{"compound": "methylated amorphous SiO2 (a model of SiOCH), with 2.8 Si-CH3 and 1.4 OH per nm²", "system": "(dimethylamino)dimethyl(octyl)silane adsorbed, 2.90 nm² cell", "method": "r2SCAN+rVV10", "remark": "one patch of a glass that a learned potential made; the slab may have a lower form", "adsorption-induced dipole moment per cell, positive if its positive end points away from the surface [e Å]": 0.33, "vibrational zero-point term in the adsorption energy [eV]": 0.07, "harmonic entropy change of adsorption, ΔS_ads(250 °C, 1 bar) [J/(mol K)]": -248}